r²SCAN run on (110) Al5 Co4 Ir1 surface in P4/mmm, 4.1 Å slab finished: density of electronic states g(E) within roughly 0.2 eV on either side of the Fermi level = 0.965 states/eV per atom
mTASK run on HfSbS4 in C2/m, sheet, 1 layer finished: density of electronic states g(E) within roughly 0.2 eV on either side of the Fermi level = 0.299 states/eV per atom
HISS run on (010) Al3 Co1 Cu2 Sc2 Zr1 surface in Amm2, 22.6 Å slab finished: density of electronic states g(E) within roughly 0.2 eV on either side of the Fermi level = 0.553 states/eV per atom
PBEsol+SOC run on PrAl2Si2 in P-3m1, (10-11) surface, 6.4 Å film finished: density of electronic states g(E) within roughly 0.2 eV on either side of the Fermi level = 1.481 states/eV per atom, largest single-site spin moment (m_max) = 1.999 μ_B, largest magnitude of the atomic orbital moment μ_L = 1.509 μ_B
PBEsol run on (100) Au3 Ti2 surface in P4/nmm, 11.8 Å slab finished: mean NN distance = 2.694 Å, geometric slab thickness excluding atomic radii = 10.19 Å, minimum atomic pair distance r_min = 2.635 Å
mTASK run on Au5 Sn1 in C2/m finished: optical reflectance for 589 nm light = 77.38 %, optical extinction coefficient at a wavelength of 589 nm = 4.614, refractive index n (λ = 193 nm) = 1.478, optical extinction coefficient at a wavelength of 193 nm = 1.689
r²SCAN+D3(BJ)-ATM+SOC run on (100) Nb1 Si6 Ta1 W1 surface in Fmm2, 4.6 Å slab finished: calculated E_g = 0.00 eV
PET-MAD-S 1.6 (machine-learned potential) run on S1 Se1 Zr1 in Pnma, neutral interstitial fluorine, 24-atom cell, μ_i = μ_i(pure element) finished: energy of formation = -2.91 eV
PBEsol+DMFT run on TiCuAl6 in Cmmm, neutral Ti vacancy, 32-atom cell finished: maximum PM-phase persistent d-shell moment = 0.203 μ_B, maximum short-time (τ = 0) d-shell moment = 1.683 μ_B
PET-OMat-S (machine-learned potential) run on LaNiCuSi2 in P4/nmm, (100) surface, 6.1 Å film finished: E_surf = 1.32 J m⁻²
PBEsol run on Br6 K2 S1 in Fm-3m finished: direction-averaged optical dielectric constant = 5.414, mean long-wavelength refractive index = 2.327, birefringence (n_e − n_o) = 0.000
HSE06 run on Ir7 Si6 Ti4 in Im-3m, niobium dopant on a titanium site, 1 out of 8 finished: density of electronic states g(E) within roughly 0.4 eV on either side of the Fermi level = 0.491 states/eV per atom
r²SCAN+D3(BJ)-ATM run on Ga2 Se6 Zn3 in R3, indium dopant on a zinc site, 1 out of 9 finished: substitution energy = 1.61 eV
OFR2 run on Mo3 Ta4 in R-3m finished: density of electronic states g(E) within roughly 0.4 eV on either side of the Fermi level = 0.809 states/eV per atom
PBEsol run on NaAgV2O4F4 in P2/c, Zr substituting for V, 1 in 8 finished: total spin magnetic moment of the cell = 1 μ_B, largest single-site spin moment (m_max) = 0.221 μ_B
PBEsol run on (010) Ge1 Ni1 V1 surface in Pnma, 5.4 Å slab (remark: doubtful) finished: E_vac − E_F = 4.64 eV